{"formula": "C5H5ClIAs", "sg": "P21/m", "xc": "r2SCAN", "electron effective mass [mₑ]": 1.67}
{"formula": "Cu4Cl2IBr", "sg": "I-4", "xc": "HSE06", "electron effective mass [mₑ]": 0.26}
{"formula": "Ba2Ca2As2O", "sg": "I4/mmm", "xc": "PBEsol", "electron effective mass [mₑ]": 0.14}
{"formula": "C16H14IN3Te2", "sg": "P1", "xc": "HSE06+D3(BJ)", "electron effective mass [mₑ]": 3.03}
{"formula": "Rb2TaNbO6", "sg": "Imm2", "xc": "PBEsol", "electron effective mass [mₑ]": 0.48}
{"formula": "Na9NTe3", "sg": "Pm-3m", "xc": "PBEsol", "electron effective mass [mₑ]": 0.15}
{"formula": "LiHfPtGa", "sg": "F-43m", "xc": "TASK", "electron effective mass [mₑ]": 2.13}
{"formula": "GaAlBAs3", "sg": "Cm", "xc": "PBEsol", "remark": "doubtful", "electron effective mass [mₑ]": 0.33}
{"formula": "β-GaS", "case": "shear strain of +2.25% between the [11-20] and [1-100] directions", "xc": "HSE06+D3", "electron effective mass [mₑ]": 0.48}
{"formula": "Sc2BiSbS6", "sg": "Cm", "case": "cell parameters taken from Sc2BiSbSe6", "xc": "r²SCAN+D3(BJ)", "electron effective mass [mₑ]": 0.65}
{"formula": "ScHSSe", "sg": "Cmc21", "case": "+3% biaxial strain in the (010) plane", "xc": "rev-vdW-DF2", "electron effective mass [mₑ]": 0.93}
{"formula": "Pb3SnSe2Te2", "sg": "R3m", "xc": "r2SCAN", "electron effective mass [mₑ]": 0.14}